Calculations on the (110) surface of Hf2CrIn (P4/mmm) (9.2 Å film) with DFT (PBEsol) (remark: doubtful: the cells may be in different spin or electronic states, so their differences needn't come from the stated change) yield a minimum atomic pair distance r_min of 2.550 Å.
With DFT (PBEsol), we obtain for CuVO3 (Cm) a minimum atomic pair distance r_min of 1.644 Å.
Calculations on monoclinic Ca₃Ir₂Ge₄ (C2/m, No. 12) with DFT (r2SCAN) yield a minimum atomic pair distance r_min of 2.432 Å.
With DFT (PBEsol), we obtain for monoclinic TiNiAl₆ (C2/m, No. 12) a minimum atomic pair distance r_min of 2.556 Å.